{"compound": "gas-phase reaction Ir(CH2CHCH2)(CO)3 → Ir(CH2CHCH2)(CO)2 + CO", "method": "a collision-limit estimate on PBE0-D3(BJ) with Lindemann falloff", "remark": "not checked against measurements", "upper bound on the rate constant as log10(k/s⁻¹), 300 °C, 100 Pa N2": 6.3}
{"compound": "gas-phase reaction cyclo[CH(SiCl3)CHCHCHCH] → Cp + SiCl3", "method": "a collision-limit estimate on r²SCAN-D4//PBE0-D3(BJ) with Lindemann falloff", "remark": "not checked against measurements", "upper bound on the rate constant as log10(k/s⁻¹), 300 °C, 100 Pa N2": -6.0}
{"compound": "gas-phase reaction TiF3 → TiF2 + F", "method": "a collision-limit estimate on ωB97M-V//PBE0-D3(BJ) with Lindemann falloff", "remark": "not checked against measurements", "upper bound on the rate constant as log10(k/s⁻¹), 300 °C, 100 Pa N2": -41.1}
{"compound": "gas-phase reaction WO2I → WOI + O", "method": "a collision-limit estimate on CCSD(T)//PBE0-D3(BJ) with Lindemann falloff", "remark": "not checked against measurements", "upper bound on the rate constant as log10(k/s⁻¹), 300 °C, 100 Pa N2": -47.7}